Simulation summary

With HSE06, we obtain for a defect pair of a Ba dopant on a Hf site and a Nb dopant on a Hf site in monoclinic HfO₂ (charge 0, spin 1/2, about C1 symmetry, nucleus: O with 2 Hf at 2.00 to 2.06 Å, 1 O at 2.04 Å and 1 Ba at 2.45 Å, 2.04 Å from the atom with the most spin) (remark: this charge is never the stable one) a ¹⁷O HFC principal value Aii (lowest in magnitude) of 4.92 MHz, a ¹⁷O principal hyperfine coupling constant (middle by magnitude) of 6.56 MHz, a ¹⁷O HFC principal value Aii (greatest in magnitude) of -211 MHz and a core contribution to the ¹⁷O Fermi contact term of 61.9 MHz.